Task: estimate the r²SCAN+U result for KFeGaF6 (C2/c).
Answer: formation energy per atom -2.86 eV/atom